First-principles data

Task: estimate the binary-encounter-Bethe (BEB) theory on Hartree-Fock orbitals with an ωB97M-V threshold result for gaseous CrO2(OH)2 (name: dihydroxodioxochromium) (remark: not checked against measurements; its ionization threshold is unsure; Hartree-Fock's electronic state may differ from DFT's).
Answer: peak total electron-impact ionization cross section 8.46 Å² and electron energy at the peak of the ionization cross section 106 eV

Q: What does binary-encounter-Bethe (BEB) theory on Hartree-Fock orbitals with an ωB97M-V threshold give for gaseous Cu(OAc) (name: (acetato)copper) (remark: not checked against measurements; its ionization threshold is unsure; Hartree-Fock's electronic state may differ from DFT's)?
A: The peak total electron-impact ionization cross section is 10.3 Å² and the electron energy at the peak of the ionization cross section is 102 eV.

Task: estimate the binary-encounter-Bethe (BEB) theory on Hartree-Fock orbitals with an ωB97M-V threshold result for gaseous PMe2(OSiMe3) (name: dimethyl(trimethylsiloxy)phosphine) (remark: not checked against measurements).
Answer: peak total electron-impact ionization cross section 22.1 Å² and electron energy at the peak of the ionization cross section 74 eV

Q: What does binary-encounter-Bethe (BEB) theory on Hartree-Fock orbitals with an ωB97M-V threshold give for gaseous MoF5(NH2) (name: amidopentafluoromolybdenum) (remark: not checked against measurements; Hartree-Fock's electronic state may differ from DFT's)?
A: The peak total electron-impact ionization cross section is 10.0 Å² and the electron energy at the peak of the ionization cross section is 118 eV.

Task: estimate the binary-encounter-Bethe (BEB) theory on Hartree-Fock orbitals with an ωB97M-V threshold result for gaseous SiCl2(OEt) (name: dichloro(ethoxo)silicon) (remark: not checked against measurements).
Answer: peak total electron-impact ionization cross section 15.1 Å² and electron energy at the peak of the ionization cross section 76 eV

Q: What does binary-encounter-Bethe (BEB) theory on Hartree-Fock orbitals with an ωB97M-V threshold give for gaseous Hf(MeCp)2 (name: bis(methylcyclopentadienyl)hafnium) (remark: not checked against measurements; Hartree-Fock's electronic state may differ from DFT's; a ground state's spin is unsure)?
A: The peak total electron-impact ionization cross section is 32.6 Å² and the electron energy at the peak of the ionization cross section is 69 eV.

Q: What does binary-encounter-Bethe (BEB) theory on Hartree-Fock orbitals with an ωB97M-V threshold give for gaseous BeO (name: beryllium monoxide) (remark: not checked against measurements)?
A: The peak total electron-impact ionization cross section is 4.33 Å² and the electron energy at the peak of the ionization cross section is 71 eV.

Q: What does binary-encounter-Bethe (BEB) theory on Hartree-Fock orbitals with an ωB97M-V threshold give for gaseous AlCl(NMe2)2 (name: chlorobis(dimethylamido)aluminium) (remark: not checked against measurements)?
A: The peak total electron-impact ionization cross section is 20.9 Å² and the electron energy at the peak of the ionization cross section is 74 eV.

Q: What does binary-encounter-Bethe (BEB) theory on Hartree-Fock orbitals with an ωB97M-V threshold give for gaseous (CF3)2C=CH2 (name: hexafluoroisobutene)?
A: The peak total electron-impact ionization cross section is 11.6 Å².

Q: What does binary-encounter-Bethe (BEB) theory on Hartree-Fock orbitals with an ωB97M-V threshold give for gaseous PH2(NEt2) (name: (diethylamino)phosphine) (remark: not checked against measurements)?
A: The peak total electron-impact ionization cross section is 17.1 Å² and the electron energy at the peak of the ionization cross section is 72 eV.

Task: estimate the binary-encounter-Bethe (BEB) theory on Hartree-Fock orbitals with an ωB97M-V threshold result for gaseous Hf(NHMe)4 (name: tetrakis(methylamido)hafnium) (remark: not checked against measurements; Hartree-Fock's electronic state may differ from DFT's).
Answer: peak total electron-impact ionization cross section 25.7 Å² and electron energy at the peak of the ionization cross section 75 eV

Task: estimate the binary-encounter-Bethe (BEB) theory on Hartree-Fock orbitals with an ωB97M-V threshold result for gaseous RuOBr3 (name: tribromooxoruthenium) (remark: not checked against measurements; Hartree-Fock's electronic state may differ from DFT's).
Answer: peak total electron-impact ionization cross section 16.3 Å² and electron energy at the peak of the ionization cross section 71 eV

Q: What does binary-encounter-Bethe (BEB) theory on Hartree-Fock orbitals with an ωB97M-V threshold give for gaseous InEt3 (name: triethylindium) (remark: not checked against measurements)?
A: The peak total electron-impact ionization cross section is 21.6 Å² and the electron energy at the peak of the ionization cross section is 73 eV.

Q: What does binary-encounter-Bethe (BEB) theory on Hartree-Fock orbitals with an ωB97M-V threshold give for gaseous SnH2(OMe) (name: dihydrido(methoxo)tin) (remark: not checked against measurements)?
A: The peak total electron-impact ionization cross section is 8.97 Å² and the electron energy at the peak of the ionization cross section is 70 eV.

Q: What does binary-encounter-Bethe (BEB) theory on Hartree-Fock orbitals with an ωB97M-V threshold give for gaseous CF3COOH (name: trifluoroacetic acid)?
A: The peak total electron-impact ionization cross section is 8.23 Å².

Task: estimate the binary-encounter-Bethe (BEB) theory on Hartree-Fock orbitals with an ωB97M-V threshold result for gaseous Au(OH) (name: hydroxogold) (remark: not checked against measurements; Hartree-Fock's electronic state may differ from DFT's).
Answer: peak total electron-impact ionization cross section 7.96 Å² and electron energy at the peak of the ionization cross section 84 eV